| compound | space group | case | method | remark | result |
|---|---|---|---|---|---|
| CeIrSn3 | I4mm | - | SevenNet-0 (machine-learned potential) | doubtful: it relaxed to a cell whose proportions differ from the given one's by over 8% | enthalpy of formation -0.48 eV atom⁻¹ |
| Ga1 In5 Se6 | #8 | (001) in-plane biaxial strain of -1% | rev-vdW-DF2 | - | directional harmonic mean hole mass ⟨1/mh*⟩⁻¹ 0.117 m_0; strain energy 1.458 meV per atom; mean in-plane normal stress in the tension-positive convention -0.785 GPa |
| ilmenite ZnSnO₃ | - | uniaxial strain ε = -3% along [0001] | GGA-PBEsol | - | volume per atom 11.2 Å³/atom |
| Ni1 O2 Zn1 | #160 | spiral magnetic structure, 90° turn angle | GGA-PBEsol | doubtful | magnetic energy difference E − E(FM start) 84.79 meV per Ni atom |
| Co7 In1 | #225 | - | PBEsol+DMFT | - | largest long-lived d-shell local moment in the paramagnetic state 0.823 μ_B; maximum instantaneous local moment of a d shell 1.667 μ_B; m*/m_band 2.298 |
| Al5 Ni1 | #164 | - | MACE-MPA-0 (machine-learned potential) | - | elastic constant C44 34.85 GPa; Hill-averaged Poisson ratio 0.342; isotropic aggregate VP 6.154 km s⁻¹; transverse wave speed cT in a polycrystalline solid 3.018 km s⁻¹; Debye temperature ΘD from the average sound velocity 407.6 K |
| SrSnS2 | Pmc21 | - | AM05 | doubtful: the gap is so narrow that the bands may be inverted | directional harmonic mean hole mass ⟨1/mh*⟩⁻¹ 0.088 m_0 |
| Co1 Ir2 Nb1 | #123 | - | PBEsol+DMFT | - | calculated electronic band gap 0.00 eV |
| Eu2STe | P4/mmm | - | HSE06 | - | magnetization M 3.50 Bohr magnetons per atom |
| RbBiH6 | Pmmm | at 2.5 GPa | LDA | - | density of states N(E) averaged over approximately EF ± 0.2 eV 0.192 states/eV per atom |
| C4H10F4GeS2 | P21/c | - | r²SCAN+D3(BJ) | doubtful | electron band mass 3.53 m_0 |
| Cs2 F6 Si1 | #225 | - | LDA | - | electron band mass 0.47 m_0 |
| Co3 Ge3 Pd1 Si1 | #8 | -2.4% biaxial (100) strain at constant perpendicular cell length | HSE06 | - | calculated electronic band gap 0.00 eV |
| Cl2 H5 P1 | #44 | - | PBEsol+D3 | doubtful | directional harmonic mean hole mass ⟨1/mh*⟩⁻¹ 1.566 m_0 |
| Al3 Fe9 O2 | #164 | - | PET-OMat-S (machine-learned potential) | - | compression modulus 62 GPa |
| Bi1 Li3 Se4 | #121 | - | r²SCAN | - | enthalpy of formation -0.82 eV atom⁻¹ |
| F4 Si1 | #15 | (001) in-plane biaxial strain of +1% | vdW-DF-C09 | - | electron band mass 0.65 m_0 |
| In1 Sc1 Y1 Zn1 | #131 | - | GGA-PBEsol | - | calculated electronic band gap 0.00 eV |
| La2Cu3Sn6 | I4mm | - | GGA-PBEsol | - | density of states N(E) averaged over approximately EF ± 0.4 eV 0.387 states/eV per atom |
| Ga5Al3TeSe7 | P3m1 | -2.25% biaxial strain in the (0001) plane, other dimensions held | r²SCAN+D3(BJ) | doubtful | electron band mass 0.54 m_0 |
| Se1 Sn1 | #221 | in the unit cell of PbSe | rSCAN | - | density of states N(E) averaged over approximately EF ± 0.2 eV 0.451 states/eV per atom; ⟨vF⟩ 5.799 10⁵ m/s |
| Hg7S2Te5 | R3m | - | PET-OMAD-S (machine-learned potential) | - | volume per atom 31.9 Å³/atom |
| PdPtNi4B2 | Amm2 | +0.8% biaxial strain in the (001) plane | r²SCAN | - | volume per atom 10.4 Å³/atom |
| MoAu4 | C2/m | -1% biaxial strain in the (010) plane | EAM (force field) | - | strain energy 0.944 meV per atom; mean in-plane normal stress in the tension-positive convention -0.890 GPa |